Within RPBE//rev-vdW-DF2, HCOOH* on Rh(111) (remark: the same calculation in rev-vdW-DF2 missed its lab check; some starts fell apart, so it may be short-lived) is found to have an adsorption energy E_ads (negative = bound) of -0.09 eV and an E_form (ref. H2O(g), CH4(g), H2(g)) of 2.05 eV.
Within r²SCAN-D4//PBE0-D3(BJ), the gas-phase reaction SiMe3(OCH2CF3) → SiMe3 + OCH2CF3 (remark: not checked against measurements) is found to have a bond dissociation enthalpy, ΔH_298 of 467.2 kJ mol⁻¹.
Within transition-state theory on r²SCAN+rVV10 (no better than guessing on published processes), the initial uptake of tricarbonyl(trimethylenemethane)ruthenium after the inhibitor butylphosphonic acid (100 Pa; a full layer wherever it stays) on clean Ru(0001) vs. SiOCH modelled as methylated a-SiO2 with 2.8 Si-CH3/nm² and 1.4 OH/nm² (P_prec = 10 Pa) (remark: this method missed its lab check on sticking probabilities; first steps on ideal surfaces, not a film's selectivity; one patch of a glass that a learned potential made; the limits are for a further step that takes 1 s or no time; the slab may have a lower form; this approach missed its lab check on selectivity; uptake on Ru(0001) is rough) is found to have a lower bound on the base-10 logarithm of the uptake rate on Ru(0001) relative to SiOCH at 150 °C of -58.1, a lower bound on the base-10 logarithm of the uptake rate on Ru(0001) relative to SiOCH at 250 °C of -47.1, an upper estimate of log10 of the uptake rate on Ru(0001) relative to SiOCH at 150 °C of -56.9 and an upper estimate of log10 of the uptake rate on Ru(0001) relative to SiOCH at 250 °C of -43.6.
Nb_C in 3C-SiC (No. 216) was studied in DD-RSH-CAM (remark: a less sure level; a charge may not be stable), where its E_ZPL (electron capture, initial charge +2) equals 1.58 eV, its Franck–Condon shift for electron capture at charge +2 equals 0.42 eV, its mean energy of the phonons coupled to electron capture by a center of charge +2 equals 57 meV, its lower limit on the Huang–Rhys factor for electron capture by a center of charge +2 equals 7.5, its classical barrier for nonradiative electron capture in the +2 charge state equals 0.80 eV and its peak photon energy emitted if electron capture by the +2 charge state is radiative equals 1.16 eV.